DFT results

Within DFT (r2SCAN), the (310) surface of tetragonal zircon BiVO4 (I41/amd) is found to have a specific surface energy of 0.46 J m-2.
Within rev-vdW-DF2, the (001) facet of La6(NH2)2As5 (C2/m, monoclinic) is found to have a specific surface energy of 0.11 J m-2.
Within DFT (r2SCAN), the (0001) surface of Li9Hf27N32 (R-3m) is found to have a specific surface energy of 0.40 J m-2.
The (10-1) facet of NaAgGa2O4 (Pc, monoclinic) was studied in DFT (r2SCAN), where its specific surface energy equals 1.15 J m-2.
Within DFT (r2SCAN), the (111) facet of Sr4Ti3GeO12 (P4/mmm, tetragonal) (remark: may be polar) is found to have a specific surface energy of 2.15 J m-2.
Within DFT (r2SCAN), the (051) surface of TiTa2Fe2CoAs3 (Imm2) (no spin) (remark: may be polar) is found to have a specific surface energy of 2.33 J m-2.
The (110) facet of Li3I2Br (Cmc21, orthorhombic) was studied in r2SCAN+rVV10, where its specific surface energy equals 0.23 J m-2.
The (201) facet of Mn5Si (C2/m, monoclinic) was studied in DFT (r2SCAN), where its specific surface energy equals 1.91 J m-2.
Within DFT (r2SCAN), the (30-31) surface of LaCo2Al9 (P6/mmm) (no spin) is found to have a specific surface energy of 1.42 J m-2.
The (111) facet of SiTe2 (I-43m, cubic) was studied in DFT (r2SCAN), where its specific surface energy equals 0.28 J m-2.
The (103) facet of ZrNi2Si2 (I4/mmm, tetragonal) (ISPIN = 1) was studied in DFT (r2SCAN), where its specific surface energy equals 1.81 J m-2.
Within r2SCAN+rVV10, the (01-18) surface of TlO(OH) (R3m) (remark: may be polar) is found to have a specific surface energy of 0.79 J m-2.